According to RPBE + transition-state theory with r2SCAN vibrations, Al3Zr (Pm-3m) (stoichiometric crystal) (remark: the same calculation in r2SCAN missed its lab check on diffusion in compounds; a lower path may exist) has a -d ln D/d(1/k$_{BT}$) at 300 °C, D being the net-transport (not tracer) diffusivity of Zr of 2.27 eV, a base-10 logarithm of the net-transport diffusion coefficient of zirconium, as distinct from its tracer value, in cm²/s at 100 °C of -32.4, a base-10 logarithm of the net-transport diffusion coefficient of zirconium, as distinct from its tracer value, in cm²/s at 300 °C of -21.5 and a base-10 logarithm of the net-transport diffusion coefficient of zirconium, as distinct from its tracer value, in cm²/s at 400 °C of -18.6.
At the HSE06 level, a substitutional nitrogen impurity (N_O) in an amorphous oxide of In and Ga in the atomic ratio 1:2 (at an O site originally bonded to Ga at 1.83 Å, In at 2.06 Å, In at 2.15 Å) (remark: a learned potential made the glass; not checked against measurements, and a related check on crystals missed; a single hole may be bound too weakly; one site in one model) shows a defect correlation energy U_eff of -1.12 eV.